Simulation summary

CaMg6La in P-6m2
functional: DFT-PBEsol
formation energy: -0.06 eV per atom

Mo2TeSe3 in C2/m
functional: r²SCAN+rVV10
hole mass (harmonic mean over directions): 1.172 m_e

NaYAs2O7 in C2, -2% uniaxial strain along [100]
functional: r²SCAN+D3(BJ)-ATM
mean electronic relative permittivity: 2.906
long-wavelength refractive index (mean over directions): 1.705

CrCu3TeSe3 in R3m
functional: PBEsol+DMFT
computed band gap: 0.00 eV